PBEsol predicts that chalcopyrite LiInTe2 (I-42d) (+2.4% biaxial strain in the (110) plane, other dimensions held) has a static dielectric constant of 10. Experimentally, unstrained LiInTe2 (tetragonal, I-42d) has a static permittivity of 7.9. PBEsol gives HfThCl$_8$ (I$\bar{4}$m2) a static dielectric constant of 12. PBEsol gives LiYTeSe (R3m) a static dielectric constant of 19. LDA predicts that Rb$_2$SeCl$_6$ (Fm$\bar{3}$m) has a static dielectric constant of 8. PBEsol gives Ga$_4$C$_2$SSe (I$\bar{4}$) a static dielectric constant of 14. PBEsol gives Mg3CdHg2Te6 (C2/m) (remark: doubtful) a static dielectric constant of 11. PBEsol gives Cd$_3$Zn$_2$S$_5$ (R3m) (remark: doubtful) a static dielectric constant of 10. r2SCAN predicts that CaO$_2$ (C2/c) (+3% strain along [010], no Poisson relaxation) has a static dielectric constant of 9. r2SCAN predicts that CaOF (C2/m) has a static dielectric constant of 8. PBEsol predicts that InAl2N3 (Cc) (on the lattice of GaAl2N3) has a static dielectric constant of 9. PBEsol gives RbCsY$_2$Se$_4$ (P$\bar{6}$m2) a static dielectric constant of 12. PBEsol predicts that NaLiSrSiO$_4$ (I$\bar{4}$) (-2% (001) biaxial strain) has a static dielectric constant of 10. r2SCAN gives CsCN (Pmmn) a static dielectric constant of 5. PBEsol gives AgTlTe (P4/nmm) (remark: doubtful) a static dielectric constant of 32. PBEsol predicts that Ba2AlTaO6 (Fm-3m) has a static dielectric constant of 24. PBEsol predicts that LiIrTe2 (R-3m) (remark: doubtful: two programs disagree under PBEsol) has a static dielectric constant of 44. PBEsol gives BeNaAgSiSe$_4$ (I$\bar{4}$) (-2.4% strain along [110], no Poisson relaxation) a static dielectric constant of 9. PBEsol gives GaN (R3m) a static dielectric constant of 11. Experimentally, GaN (wurtzite, P63mc) has a static permittivity of 8.9. r2SCAN predicts that CsKAgAs (Ama2) has a static dielectric constant of 12. r2SCAN predicts that YTeF (Cmcm) has a static dielectric constant of 13. r2SCAN gives ScTaO$_4$ (I4$_1$md) a static dielectric constant of 39. PBEsol predicts that Zr$_3$GeO$_8$ (Pmmm) has a static dielectric constant of 35. r2SCAN gives NaLiH2Se2 (P1) a static dielectric constant of 5. r2SCAN predicts that YHfTaO6 (P42nm) has a static dielectric constant of 29.